a collision-limit estimate on ωB97M(2)//PBE0-D3(BJ) run on the gas-phase reaction HfFCl3 → HfFCl2 + Cl (remark: not checked against measurements) finished: log10 of an upper bound on the high-pressure rate constant in s⁻¹ at 200 °C = -38.4, log10 of an upper bound on the high-pressure rate constant in s⁻¹ at 300 °C = -28.7, log10 of an upper bound on the high-pressure rate constant in s⁻¹ at 400 °C = -21.9
a collision-limit estimate on ωB97M-V//PBE0-D3(BJ) run on gas-phase reaction [Y(OH)3]2 → 2 Y(OH)3 (remark: not checked against measurements) finished: log10 of an upper bound on the high-pressure rate constant in s⁻¹ at 200 °C = -10.9, log10 of an upper bound on the high-pressure rate constant in s⁻¹ at 300 °C = -5.8, log10 of an upper bound on the high-pressure rate constant in s⁻¹ at 400 °C = -2.2
a collision-limit estimate on CCSD(T)//PBE0-D3(BJ) run on gas-phase reaction SbMe2(OH) → SbMe2 + OH (remark: not checked against measurements) finished: log10 of an upper bound on the high-pressure rate constant in s⁻¹ at 200 °C = -20.5, log10 of an upper bound on the high-pressure rate constant in s⁻¹ at 300 °C = -13.9, log10 of an upper bound on the high-pressure rate constant in s⁻¹ at 400 °C = -9.2
a collision-limit estimate on ωB97M-V//PBE0-D3(BJ) run on the gas-phase reaction CoCp(CO)(PEt3) → CoCp(CO) + PEt3 (remark: not checked against measurements; unsure, as CCSD(T) disagrees) finished: log10 of an upper bound on the high-pressure rate constant in s⁻¹ at 200 °C = 6.1, log10 of an upper bound on the high-pressure rate constant in s⁻¹ at 300 °C = 8.7, log10 of an upper bound on the high-pressure rate constant in s⁻¹ at 400 °C = 10.5
a collision-limit estimate on CCSD(T)//PBE0-D3(BJ) run on the gas-phase reaction Ti(tBu)Cl3 → TiCl3 + tBu (remark: not checked against measurements) finished: log10 of an upper bound on the high-pressure rate constant in s⁻¹ at 200 °C = -3.6, log10 of an upper bound on the high-pressure rate constant in s⁻¹ at 300 °C = 0.4, log10 of an upper bound on the high-pressure rate constant in s⁻¹ at 400 °C = 3.2
a collision-limit estimate on CCSD(T)//PBE0-D3(BJ) run on gas-phase reaction Mo(NtBu)2H2 → Mo(NtBu)2H + H (remark: not checked against measurements) finished: log10 of an upper bound on the high-pressure rate constant in s⁻¹ at 200 °C = -16.6, log10 of an upper bound on the high-pressure rate constant in s⁻¹ at 300 °C = -10.7, log10 of an upper bound on the high-pressure rate constant in s⁻¹ at 400 °C = -6.6
a collision-limit estimate on PBE0-D3(BJ) run on gas-phase reaction Ti(NEt2)4 → Ti(NEt2)3 + NEt2 (remark: not checked against measurements) finished: log10 of an upper bound on the high-pressure rate constant in s⁻¹ at 200 °C = -13.0, log10 of an upper bound on the high-pressure rate constant in s⁻¹ at 300 °C = -7.1, log10 of an upper bound on the high-pressure rate constant in s⁻¹ at 400 °C = -3.0
a collision-limit estimate on r2SCAN-D4//PBE0-D3(BJ) run on the gas-phase reaction SeHBr → SeH + Br (remark: not checked against measurements) finished: log10 of an upper bound on the high-pressure rate constant in s⁻¹ at 200 °C = -7.9, log10 of an upper bound on the high-pressure rate constant in s⁻¹ at 300 °C = -3.9, log10 of an upper bound on the high-pressure rate constant in s⁻¹ at 400 °C = -1.1
a collision-limit estimate on ωB97M-V//PBE0-D3(BJ) run on the gas-phase reaction Ca(OAc)2 → Ca(OAc) + OAc (remark: not checked against measurements) finished: log10 of an upper bound on the high-pressure rate constant in s⁻¹ at 200 °C = -42.8, log10 of an upper bound on the high-pressure rate constant in s⁻¹ at 300 °C = -31.9, log10 of an upper bound on the high-pressure rate constant in s⁻¹ at 400 °C = -24.3
a collision-limit estimate on ωB97M(2)//PBE0-D3(BJ) run on gas-phase reaction GeMe2F2 → GeMeF2 + Me (remark: not checked against measurements) finished: log10 of an upper bound on the high-pressure rate constant in s⁻¹ at 200 °C = -19.9, log10 of an upper bound on the high-pressure rate constant in s⁻¹ at 300 °C = -13.2, log10 of an upper bound on the high-pressure rate constant in s⁻¹ at 400 °C = -8.4
a collision-limit estimate on CCSD(T)//PBE0-D3(BJ) run on gas-phase reaction AlEt3(PH3) → AlEt3 + PH3 (remark: not checked against measurements) finished: log10 of an upper bound on the high-pressure rate constant in s⁻¹ at 200 °C = 12.2
a collision-limit estimate on CCSD(T)//PBE0-D3(BJ) run on gas-phase reaction [GaMe2(SH)]2 → 2 GaMe2(SH) (remark: not checked against measurements) finished: log10 of an upper bound on the high-pressure rate constant in s⁻¹ at 200 °C = 7.1, log10 of an upper bound on the high-pressure rate constant in s⁻¹ at 300 °C = 9.3, log10 of an upper bound on the high-pressure rate constant in s⁻¹ at 400 °C = 10.9
a collision-limit estimate on ωB97M-V//PBE0-D3(BJ) run on the gas-phase reaction Hf(CH2SiMe3)Cl3 → HfCl3 + CH2SiMe3 (remark: not checked against measurements) finished: log10 of an upper bound on the high-pressure rate constant in s⁻¹ at 200 °C = -17.6, log10 of an upper bound on the high-pressure rate constant in s⁻¹ at 300 °C = -11.1, log10 of an upper bound on the high-pressure rate constant in s⁻¹ at 400 °C = -6.5
a collision-limit estimate on r2SCAN-D4//PBE0-D3(BJ) run on gas-phase reaction Sn(nPr)4 → Sn(nPr)3 + nPr (remark: not checked against measurements) finished: log10 of an upper bound on the high-pressure rate constant in s⁻¹ at 200 °C = -5.3, log10 of an upper bound on the high-pressure rate constant in s⁻¹ at 300 °C = -0.5, log10 of an upper bound on the high-pressure rate constant in s⁻¹ at 400 °C = 2.8
a collision-limit estimate on ωB97M-V//PBE0-D3(BJ) run on the gas-phase reaction MnCp(CO)2(SMe2) → MnCp(CO)(SMe2) + CO (remark: not checked against measurements; unsure, as CCSD(T) disagrees) finished: log10 of an upper bound on the high-pressure rate constant in s⁻¹ at 200 °C = 3.1, log10 of an upper bound on the high-pressure rate constant in s⁻¹ at 300 °C = 6.0, log10 of an upper bound on the high-pressure rate constant in s⁻¹ at 400 °C = 8.0
a collision-limit estimate on CCSD(T)//PBE0-D3(BJ) run on gas-phase reaction BMe2(CF3) → BMe2 + CF3 (remark: not checked against measurements) finished: log10 of an upper bound on the high-pressure rate constant in s⁻¹ at 200 °C = -29.8, log10 of an upper bound on the high-pressure rate constant in s⁻¹ at 300 °C = -21.3, log10 of an upper bound on the high-pressure rate constant in s⁻¹ at 400 °C = -15.3
a collision-limit estimate on CCSD(T)//PBE0-D3(BJ) run on gas-phase reaction GaMe2(SH) → GaMe2 + SH (remark: not checked against measurements) finished: log10 of an upper bound on the high-pressure rate constant in s⁻¹ at 200 °C = -23.9, log10 of an upper bound on the high-pressure rate constant in s⁻¹ at 300 °C = -16.7, log10 of an upper bound on the high-pressure rate constant in s⁻¹ at 400 °C = -11.7
a collision-limit estimate on ωB97M-V//PBE0-D3(BJ) run on gas-phase reaction Sc(dmap)3 → Sc(dmap)2 + dmap, dmap: 1-dimethylamino-2-propoxo (remark: not checked against measurements; the functionals disagree widely) finished: log10 of an upper bound on the high-pressure rate constant in s⁻¹ at 200 °C = -36.3, log10 of an upper bound on the high-pressure rate constant in s⁻¹ at 300 °C = -26.1, log10 of an upper bound on the high-pressure rate constant in s⁻¹ at 400 °C = -18.9
a collision-limit estimate on ωB97M-V//PBE0-D3(BJ) run on gas-phase reaction SnH2(PH3) → SnH2 + PH3 (remark: not checked against measurements) finished: log10 of an upper bound on the high-pressure rate constant in s⁻¹ at 200 °C = 9.8, log10 of an upper bound on the high-pressure rate constant in s⁻¹ at 300 °C = 10.9, log10 of an upper bound on the high-pressure rate constant in s⁻¹ at 400 °C = 11.6
a collision-limit estimate on ωB97M(2)//PBE0-D3(BJ) run on gas-phase reaction GaEt3(NH3) → GaEt3 + NH3 (remark: not checked against measurements) finished: log10 of an upper bound on the high-pressure rate constant in s⁻¹ at 200 °C = 9.5, log10 of an upper bound on the high-pressure rate constant in s⁻¹ at 300 °C = 10.8, log10 of an upper bound on the high-pressure rate constant in s⁻¹ at 400 °C = 11.7
a collision-limit estimate on CCSD(T)//PBE0-D3(BJ) run on gas-phase reaction InCl(NH2)2 → In(NH2)2 + Cl (remark: not checked against measurements) finished: log10 of an upper bound on the high-pressure rate constant in s⁻¹ at 200 °C = -26.3, log10 of an upper bound on the high-pressure rate constant in s⁻¹ at 300 °C = -18.8, log10 of an upper bound on the high-pressure rate constant in s⁻¹ at 400 °C = -13.5
a collision-limit estimate on CCSD(T)//PBE0-D3(BJ) run on the gas-phase reaction [ZnCl(OtBu)]2 → 2 ZnCl(OtBu) (remark: not checked against measurements) finished: log10 of an upper bound on the high-pressure rate constant in s⁻¹ at 200 °C = -4.5, log10 of an upper bound on the high-pressure rate constant in s⁻¹ at 300 °C = -0.3, log10 of an upper bound on the high-pressure rate constant in s⁻¹ at 400 °C = 2.6
a collision-limit estimate on r2SCAN-D4//PBE0-D3(BJ) run on gas-phase reaction Te(hmds)2 → Te(hmds) + hmds, hmds: bis(trimethylsilyl)amido (remark: not checked against measurements) finished: log10 of an upper bound on the high-pressure rate constant in s⁻¹ at 200 °C = -0.7, log10 of an upper bound on the high-pressure rate constant in s⁻¹ at 300 °C = 3.4, log10 of an upper bound on the high-pressure rate constant in s⁻¹ at 400 °C = 6.2
a collision-limit estimate on ωB97M-V//PBE0-D3(BJ) run on the gas-phase reaction SnCl3I → SnCl3 + I (remark: not checked against measurements) finished: log10 of an upper bound on the high-pressure rate constant in s⁻¹ at 200 °C = -8.0, log10 of an upper bound on the high-pressure rate constant in s⁻¹ at 300 °C = -3.7, log10 of an upper bound on the high-pressure rate constant in s⁻¹ at 400 °C = -0.6